- MgTiZn2 (110) surface (Fm-3m, #225), film 6.7 angstroms in thickness: DFT-HSE06 calculated E_gap 0.00 eV
- NbTi8 (001) surface (I4/mmm, #139), film 8.0 angstroms in thickness: DFT-HSE06 electron work function 3.87 eV
- Cr2Fe5 (I4/mmm, #139): r²SCAN-L (remark: doubtful: it includes the strain energy of another functional's geometry) formation energy from the elements 0.06 eV per atom
- Cu2ZnSiSSe3 (Cm): DFT-HSE06 calculated E_gap 1.78 eV
- Pd2S3Se (100) surface (P21, #4), film 11.5 angstroms in thickness: MS-PBEl valence band maximum below the vacuum level 4.80 eV
- Li2S3Te (001) surface (P21/c, #14), film 7.7 angstroms in thickness: MACE-MPA-0 (machine-learned potential) surface energy γ 0.16 J/m2
- As2La2O2PdZn (P-4m2, #115), sulfur-on-arsenic substitution (S_As), sublattice concentration 1/8: PBEsol+DMFT maximum long-time d-shell magnetic moment in the paramagnetic phase 0.039 μ_B, maximum instantaneous local moment of a d shell 0.792 μ_B
- AuCu5Sn4 (P1, #1), neutral hydrogen interstitial (H_i), supercell size: 30 atoms, reference: pure elements: r²SCAN+D3(BJ)-ATM formation energy E_f 0.60 eV
- BaMg2Ag2Ga2 (R-3m), (10-11) surface, 11.6 Å film: DFT (LDA) (remark: doubtful) D(E) averaged from about 0.2 eV below to about 0.2 eV above EF 0.468 states/eV per atom
- 1T-Se2Sn (P-3m1, #164), cobalt-on-tin substitution (Co_Sn), sublattice concentration 1/9: r²SCAN+rVV10 a-axis length 3.816 Å, cell parameter along the c axis 6.014 Å, average distance from the impurity site to the 6 nearest atoms 2.429 Å, relative change in volume per atom -3.735 %
- Al4Ca (100) surface (I4/mmm, #139), film 8.6 angstroms in thickness: DFT-PBEsol electron work function 3.95 eV
- Al3As2GaSb2 (Amm2, #38): DFT-HSE06 density 4.136 g/cc, ⟨dNN⟩ 2.517 Å, a-axis length 4.194 Å, cell parameter along the b axis 10.42 Å, cell parameter along the c axis 9.997 Å, mean interatomic distance between aluminum and its 4 nearest neighbouring atoms 2.562 Å
- ClCsO2Rb (010) surface (Cm, #8), film 9.7 angstroms in thickness: DFT-HSE06 (remark: doubtful) calculated E_gap 0.32 eV
- Cu2PdY3 (101) surface (P4/mmm, #123), film 9.8 angstroms in thickness: DFT-PBEsol electron work function 3.49 eV
- AlMg3Zn (100) surface (C2/m, #12), film 10.4 angstroms in thickness: rev-vdW-DF2 D(E) averaged from about 0.2 eV below to about 0.2 eV above EF 0.338 states/eV per atom
- SrPd2Ge2 (I4/mmm), (100) surface, 4.4 Å film: optB88-vdW D(E) averaged from about 0.2 eV below to about 0.2 eV above EF 0.699 states/eV per atom
- NbSi2 (P3112, #151), neutral vacancy on the niobium sublattice (V_Nb), 27-atom simulation cell, Si-rich chemical potentials: r²SCAN+rVV10 (remark: doubtful: it includes the strain energy of another functional's geometry) formation energy E_f 2.66 eV
- PbYbZn, (10-10)-oriented film, ~8 Å thick, outermost Zn replaced by Hg: TM (remark: doubtful) D(E) averaged from about 0.2 eV below to about 0.2 eV above EF 0.528 states/eV per atom
- AgAl6 (R-3m, #166), lead-on-silver substitution (Pb_Ag), sublattice concentration 1/4: HSEsol D(E) averaged from about 0.4 eV below to about 0.4 eV above EF 0.313 states/eV per atom
- Fr2Na3Br5 (C2/m): DFT-PBEsol electron effective mass 0.31 m₀
- MgSb2Zr (P-3m1, #164), silver-on-magnesium substitution (Ag_Mg), sublattice concentration 1/9: DFT-r2SCAN D(E) averaged from about 0.4 eV below to about 0.4 eV above EF 0.296 states/eV per atom
- Al3Cu2Fe3 (Immm, #71): DFT-PBEsol mean atomic volume 11.7 Å^3/atom
- Pb2SSe2Sn (P-3m1, #164): DFT-PBEsol lowest zone-centre optic mode frequency (negative when imaginary) 42.98 cm-1
- RbS4TlY2 (P-6m2, #187): GAM calculated E_gap 2.27 eV
- Pt8In (I4/mmm): DFT-HSE06 formation energy from the elements -0.24 eV per atom
- InIr2Ti (110) surface (P4/mmm, #123), film 10.5 angstroms in thickness: DFT-PBEsol surface energy γ 2.00 J/m2
- Co5Pt2 (001) surface (C2/m, #12), film 11.4 angstroms in thickness: DFT-r2SCAN calculated E_gap 0.00 eV
- NbCr2Se6 (C2/m), neutral B interstitial, 27-atom cell: r²SCAN+rVV10 D(E) averaged from about 0.4 eV below to about 0.4 eV above EF 0.322 states/eV per atom, spin polarization around the Fermi energy 51.87 %, M_tot per cell 16.14 μ_B, maximum local spin moment 2.943 μ_B
- Ga2ScZn2 (100) surface (I4/mmm, #139), film 3.9 angstroms in thickness: HISS electron work function 3.95 eV
- AuNi2Sb2Sn2 (10-11) surface (R-3m, #166), film 7.3 angstroms in thickness: DFT-PBEsol surface energy γ 0.69 J/m2
- Hf2S5SeTi (Cm, #8), two-dimensional (2D) nanosheet, 2 monolayers: HISS electron affinity (EA) 5.24 eV
- FeO6RuSr (P312, #149): DFT-r2SCAN density 4.767 g/cc, ⟨dNN⟩ 1.940 Å, a-axis length 5.022 Å, cell parameter along the c axis 5.431 Å, mean interatomic distance between ruthenium and its 6 nearest neighbouring atoms 1.944 Å, mean interatomic distance between iron and its 6 nearest neighbouring atoms 1.859 Å